Computed values

Calculations on BiAsTe₃ (space group P2₁/m) with PBEsol yield a lowest ω_opt(Γ) (< 0 if imaginary) of 27.67 1/cm.

Calculations on a neutral aluminum-on-gallium antisite defect (Al(Ga)) (4-fold site) in Ba₂ZnGa₃Al₄ (space group P4̄m2) (30-atom cell, from the pure elements) with r²SCAN+SOC (remark: doubtful: it includes the strain energy of another functional's geometry) yield an E_form of 0.30 eV.